In the lab, Mg0.5Zn0.5O (alloy) shows a band gap of 4.5 eV (film).
Task: estimate the optB88-vdW result for ordered Mg₀.₅Zn₀.₅O (P3m1) ((0001)-plane biaxial strain: +1.5%, cell clamped out of plane).
Answer: calculated bandgap energy 1.82 eV

Q: What does PBE give for InScN2 (P3m1)?
A: The calculated bandgap energy is 1.48 eV.